| Formula | Case | Method | Remark | ΔE_seg for the lowest-energy segregation site, bulk HfO₂ substitutional reference (negative = attractive) [eV] |
|---|---|---|---|---|
| Y substituting for Hf at the (110) twin boundary in monoclinic HfO2 | charge -1, one solute atom per 1.15 nm² | PBEsol | not checked against measurements; no finite-size charge correction | -0.54 |